1. a-SiO₂ (4.1 OH/nm²), reaction [C8H11O2Si]* + Mo(CO)6 → [C8H11O2Si]Mo(CO)5* + CO at a full inhibitor layer of trimethoxy(phenyl)silane (bound by SiPh(OMe)3 + H* → SiC8H11O2* + CH4O; 2.1 per nm²), less one molecule per cell,, 1.45 nm² cell, gas at 10 Pa: transition-state theory on r²SCAN+rVV10 (remark: not checked against measurements; one patch of a glass that a learned potential made; the reference layer relaxed to a lower form; the slab has a lower form; with estimated vibrations) log10 of the prefactor of the reaction from the adsorbed state in s⁻¹ (250 °C) 12.2, log10 of the rate constant of the reaction from the adsorbed state in s⁻¹ (250 °C) -3.4
2. a-HfSiO₄, reaction Si-O + H2O → Si-OH + H-O of one molecule with one Si-O bond, at one 1.59 Å bond picked for a low transition state, with the attacked Si bonded to 4 O, and the leaving O to 1 Si and 1 Hf at an angle of 117° to the bond: r²SCAN+rVV10 (remark: a learned potential made the glass; other bonds change too) zero-point correction to the energy of the molecule beside the bond before it reacts (relative to the free gas and the empty glass) 0.12 eV
3. CH₂C(C)CHC* → CH₂CCHC* + C* on O-precovered Ru(0001) (9.8 O/nm²), 1.02 nm² cell: rev-vdW-DF2 (remark: this method missed its lab check on clean surfaces' barriers; the barrier may be too high, as the path starts above the reactants' lowest state) energy of the transition state less that on the clean surface, both relative to the gas 2.48 eV
4. amorphous InGaZnO4 (cooled at 3 K/ps), O atom (bonded to 1 Ga and 3 Zn; 3.05 Å from the defect) at an O vacancy holding two H (charge 0; as two H on metals; the missing O was bonded to 2 In, 1 Ga and 1 Zn; nearest metals Ga at 1.7 Å, Zn at 2.0 Å, In at 2.2 Å, In at 2.6 Å and Zn at 3.3 Å): LAK on r²SCAN geometries (remark: such values missed their lab check; a learned potential made the glass) quadrupole coupling C_Q of ¹⁷O 2.22 MHz
5. aqueous-phase Si–N bond cleavage by H2O in the silicon nitride model cluster Si(NHSiH₃)₂(NH₂)-NH₂, 3 further explicit waters, in pure water, associative path: ωB97M-V/C-PCM//B3LYP-D4 (remark: this method missed its lab check; ωB97M-V's Si-N barriers are far below those from measured etch rates) Gibbs energy barrier at 25 °C (largest rise from the reactants or any minimum reached first) 85.0 kJ/mol, log10 of the Eyring rate per bond in s⁻¹ (25 °C, in pure water) -2.1
6. (2×1)-reconstructed Si(100) surface with one H per dimer atom, of which 5.1 per nm² are then replaced with Cl, recoil ejection of SiCl from the surface, kick along the outward normal to the group SiCl as a whole, which has 3 Si-Si bonds to the surface and whose Si lies 1.93 Å below the highest atom, 1.18 nm² cell at 0 K: r²SCAN+rVV10 on r²SCAN geometries (remark: the same calculation in r2SCAN missed its lab check on differences between elements' cohesive energies) frozen-atom removal energy (to take neutral SiCl far away with every atom frozen) 6.51 eV
7. 6-atom Mo cluster on bare Si0.5Ge0.5(100), with buckled dimers (p(2×2)), unreacted with the surface: PBEsol (remark: the same calculation in r2SCAN+rVV10 missed its lab check; may include a change of the surface itself; an atom lies within the surface; a larger cell may hold a lower, longer shape; rests on an intact structure that is metastable against reacting with the surface; the flat form isn't level) energy of the heaped or upright form less the flat-lying form -2.01 eV
8. clean TiN(100), reaction CHO2* → H* + CO2 at a full inhibitor layer of HCOOH (bound by HCOOH → CHO2* + ½ H2; 5.6 per nm²), 1.78 nm² cell: rev-vdW-DF2//r²SCAN+rVV10 (remark: r2SCAN+rVV10 missed its lab check on layers' densities and losses) reaction energy (to the adsorbed products) 2.05 eV, reaction energy (to the separated products) 2.70 eV, desorption energy of the gaseous product 0.65 eV
9. CH₂CHCH₂* → CH₂CH* + CH₂* on Si-terminated PtSi(011) (b < a < c): harmonic transition-state theory on rev-vdW-DF2 (remark: this method missed its lab check on barriers) log10 of the forward rate constant in s⁻¹ (200 °C) -7.3, log10 of the forward rate constant in s⁻¹ (300 °C) -3.5, log10 of the forward rate constant in s⁻¹ (400 °C) -0.8, log10 of the backward rate constant in s⁻¹ (300 °C, per site at unit coverages) 2.0
10. isolated system of one neutral germanium atom and one neutral gold atom, lowest electronic state found, head-on collision, by centre-of-mass energy: scalar-relativistic ωB97M-V (remark: not checked against measurements) distance of closest approach (at 1000 eV) 0.678 Å, distance of closest approach (at 3000 eV) 0.501 Å
11. amorphous In-Ga-O with In:Ga = 1:5, In atom (neighbours O at 2.09, 2.10, 2.11, 2.18 and 2.24 Å; nearest metal Ga at 3.19 Å; 4.28 Å from the defect) at an O vacancy (charge +1; the missing O was bonded to 1 In and 3 Ga; nearest metals Ga at 1.9 Å, Ga at 2.2 Å, Ga at 2.3 Å, In at 2.5 Å and Ga at 3.4 Å): LAK on r²SCAN geometries (remark: not checked against measurements; a learned potential made the glass; the isotropic part lacks core polarization; this form is never the stable one in HSE06) isotropic ¹¹⁵In hyperfine coupling 95.0 MHz, principal ¹¹⁵In hyperfine value (smallest in size) 93.0 MHz, principal ¹¹⁵In hyperfine value (middle in size) 93.0 MHz, principal ¹¹⁵In hyperfine value (largest in size) 99.0 MHz
12. a-Si₃N₄ surface bearing 4.3 NH₂ groups and 4.3 NH groups per nm², reaction [C2H2N3]* + HfCl4 → Cl* + [C2H2N3]HfCl3 at a full inhibitor layer of 1,2,4-triazole (bound by triazole + NH2* → C2H2N3* + NH3; 3.4 per nm²), less one molecule per cell,, 1.16 nm² cell: HSE06-D3(BJ)//r²SCAN+rVV10 (remark: not checked against measurements; its edge-sharing tetrahedra may be unusually reactive; one patch of a glass that a learned potential made; the slab has a lower form) reaction energy (from the separated reactants to the adsorbed products) -0.76 eV, reaction energy (from the separated reactants to the separated products) 0.15 eV
13. alpha-aluminum(III) oxide, carbon substitutional on aluminum, charge +1, C relaxed off the site, no free-carrier scattering, 1e20 defects/cm³, averaged over directions: HSE06 (partly with r²SCAN force constants) + T-matrix and Boltzmann transport (remark: the same calculation in r2SCAN missed its lab check on dopants that give free carriers; the defect's scattering is probably a little low) lattice thermal conductivity at 200 K 48.5 W/(m K), lattice thermal conductivity at 400 K 21.3 W/(m K), lattice thermal conductivity at 600 K 14.4 W/(m K)
14. cubic zinc telluride, arsenic substitutional on zinc: HSE06 (remark: spin-orbit coupling matters here, and is left out; a charge may not be stable) transition level above valence band (+1/0) 1.26 eV, transition level below conduction band (+1/0) 1.07 eV, transition level above valence band (0/-1) 1.48 eV, transition level below conduction band (0/-1) 0.84 eV, transition level above valence band (-1/-3) 2.19 eV, transition level below conduction band (-1/-3) 0.14 eV; vs measured: ZnTe (F-43m): defect level above the valence band 79 meV (for As, acceptor)
15. a-Ta₂O₅ (4.7 OH/nm²), reaction [C4H9S]* + HfCl4 → Cl* + [C4H9S]HfCl3 at a full inhibitor layer of butanethiol (bound by BuSH + OH* → C4H9S* + H2O; 3.1 per nm²), 1.27 nm² cell: r²SCAN+rVV10 (remark: not checked against measurements; one patch of a glass that a learned potential made; the slab has a lower form) reaction energy (from the separated reactants to the separated products) 0.78 eV
16. [In(C₂H₇NO)(H₂O)₄]³⁺ in aqueous solution, octahedral, singlet, ligand bound by 1 alcohol OH and 1 amine N, protonated at coordinated alcohol O; ligand, in any protonation state: ethanolamine: ωB97M-V/SMD//B3LYP-D4 with no outer waters Wiberg bond order from In to the ligand's amine N 0.41, Wiberg bond order from In to the ligand's alcohol OH 0.29, lowest Wiberg bond order from In to water 0.31, highest Wiberg bond order from In to water 0.33
17. HfF₄(100), reaction Hf(C2H5)2* + F* + Zn(C2H5)2(g) → Hf(C2H5)3* + ZnF(C2H5)(g) at a top Hf atom (originally bonded to 6 F), 1.52 nm² cell: RPBE//r²SCAN+rVV10 (remark: not checked against measurements) reaction energy of the ligand's uptake 2.42 eV
18. cubic gallium monoarsenide (space group #216), As substituting for Ga at the Ga core of an intrinsic (vacancy-type) Frank partial, Burgers vector 1/3⟨111⟩, line along ⟨110⟩, fault plane (111), lowest core structure found, one defect per 16.0 Å of line: HSE06 on r²SCAN geometries (remark: the same calculation in r2SCAN missed its lab check in Si) binding energy to the dislocation (positive if they attract, Fermi level at mid-gap, charge 0 at the core and +1 in the bulk) 1.94 eV, binding energy to the dislocation (positive if they attract, charge +2) 1.39 eV, binding energy to the dislocation (positive if they attract, charge 0) 2.11 eV
19. Si-H bond cleavage in SiH(SiH₃)₂-H (Si cluster model) by aqueous NH₃, 3 further explicit waters, etchant at 1 mol/L, direct path with no adduct: LC-ωPBE-D3(BJ)/SMD//B3LYP-D4 (remark: this method missed its lab check; the change with temperature is unreliable; rough, as its top isn't a saddle) log10 of the Eyring rate per bond in s⁻¹ (80 °C, 1 mol/L of etchant) -12.9
20. the gas-phase ion-pair formation e⁻ + SbH2(OMe) → SbH(OMe)⁺ + H⁻ + e⁻: CCSD(T)//ωB97X-D3(BJ) (remark: not checked against measurements) thermochemical threshold energy at 0 K 9.68 eV
21. m-zirconium(IV) oxide: HSE06 distance from Zr to O (the 4th to 5th nearest O) 2.17 Å, stretching force constant between Zr and O (the 4th to 5th nearest O) 2.9 eV/Å², distance from Zr to O (the 6th nearest O) 2.24 Å, stretching force constant between Zr and O (the 6th nearest O) 1.4 eV/Å², distance from Zr to O (the 7th nearest O) 2.24 Å, stretching force constant between Zr and O (the 7th nearest O) -0.1 eV/Å²
22. gas-phase dissociative ionization e⁻ + Hf(NMe2)3(OEt) → Hf(NMe2)2(OEt)⁺ + NMe2 + 2 e⁻: B2GP-PLYP-D3(BJ)//ωB97X-D3(BJ) (remark: not checked against measurements) thermochemical threshold energy at 0 K 9.49 eV
23. Si–Si bond rupture in aqueous medium with HF as the etching species (silicon represented by the cluster Si(SiH₃)(OH)₂–SiH₃), 3 further explicit waters, etchant at 1 mol/L, associative path: LC-ωPBE-D3(BJ)/SMD//B3LYP-D4 (remark: this method missed its lab check) Gibbs energy barrier at 25 °C (largest rise from the reactants or any minimum reached first) 91.0 kJ/mol, log10 of the Eyring rate per bond in s⁻¹ (25 °C, 1 mol/L of etchant) -3.1
24. cubic scandium trialuminide (space group #221), ruthenium substitutional on scandium: RPBE (remark: not checked against measurements) formation energy relative to that of Ru's most stable site (extreme Al-rich limit, where a native defect costs no energy) 0.00 eV, formation energy relative to that of Ru's most stable site (extreme Sc-rich limit, where a native defect costs no energy) 2.60 eV, formation energy relative to that of Ru's most stable site (chemical potentials midway between their two extremes) 1.11 eV
25. Ge-Si bond breaking by H₂F₃⁻(aq) in SiGe modeled as a GeH₂(SiH₃)-SiH₃ cluster, 3 further explicit waters, etchant at 1 mol/L, direct path with no adduct: ωB97M-V/SMD//B3LYP-D4 (remark: this method missed its lab check; ωB97M-V's barriers for Ge and SiGe are far above those from measured etch rates) Gibbs energy barrier at 25 °C (largest rise from the reactants or any minimum reached first) 168.8 kJ/mol, log10 of the Eyring rate per bond in s⁻¹ (25 °C, 1 mol/L of etchant) -16.8, log10 of the second-order Eyring rate constant per bond in L mol⁻¹ s⁻¹ (25 °C, dilute limit) -16.8
26. hexagonal aluminium nitride (space group #186), wurtzite structure, in tension along [0001], other stresses relaxed: r2SCAN stiffness of the softest long-wavelength acoustic wave (at 15% tensile strain) 53.1 GPa
27. isolated Ag adatom at the B-type step (triangular microfacet) on Cu(111): PBEsol (remark: the same calculation in r2SCAN+rVV10 missed its lab check on metal adatoms) adsorption energy at the step's foot, from the free atom (negative if bound) -3.181 eV
28. m-hafnium(IV) oxide, carbon substitutional on oxygen adjacent to a silicon substitutional on hafnium, charge +1, spin 1/2, on the O site with 4 Hf at a mean 2.20 Å, about C1 symmetry, nucleus: C with 1 O at 1.44 Å, 1 Si at 1.85 Å and 2 Hf at 2.37 to 2.75 Å, part of the defect and with the most spin: PBEsol on HSE06 geometries (remark: this charge is never the stable one) isotropic ¹³C hyperfine coupling a 78.9 MHz, axial ¹³C hyperfine coupling b (A∥ = a + 2b) 62.9 MHz, net spin on the atom (in its Voronoi cell) 0.677 electrons
29. tetragonal (P42/nmc) HfO2 with Al on 12.5% of the cation sites, Ce on 6.25% of the cation sites and compensating vacancies on 3.12% of the O sites, stress-free, one quasi-random Hf26Al4Ce2O62 cell: LDA (remark: not checked against measurements; the tetragonal cell is distorted, and is tetragonal only on average) shortest edge of the pseudocubic cell 5.004 Å, middle edge of the pseudocubic cell 5.024 Å, longest edge of the pseudocubic cell 5.129 Å
30. 6-atom iridium cluster on the (0001) surface of titanium, lowest form found, unreacted with the surface: PBEsol (remark: the same calculation in r2SCAN+rVV10 missed its lab check; the program warned about an electronic state; the slab's magnetism may be an artefact) energy per atom relative to the bulk metal -0.81 eV, binding energy per atom against free atoms (positive if bound) 9.18 eV, energy to split into adsorbed clusters of 4 and 2 atoms 0.13 eV, energy to split into adsorbed clusters of 3 and 3 atoms 0.13 eV
31. fifth transition state in the aqueous cleavage of the Si-N bond of Si(NH2)3-N(SiH3)2 (a cluster model of silicon nitride) by H3PO4 with H3O⁺, 3 further explicit waters, etchant at 1 mol/L, its parts already together, associative path; at this point: 3 H transfers: B3LYP-D4/C-PCM Si-N distance (bond to the leaving group) 1.886 Å, magnitude of the imaginary frequency 502 cm-1
32. half-monolayer (2×1) phase of O in triply coordinated sites on Mo(110), Xe atom (no bond to the surface) of reacted XeF2 (split into Xe (with no bond to the surface) and 2 × F (on Mo)), coverage 0.89 per nm²: r²SCAN on r²SCAN+rVV10 geometries (remark: other products may be lower) Bader charge of Xe (ground state) 0.03 e, Bader charge of Xe (with the core hole, counting its charge) 0.91 e, adsorbate's gain of Bader electrons with the core hole (which overstates the charge transfer) 0.20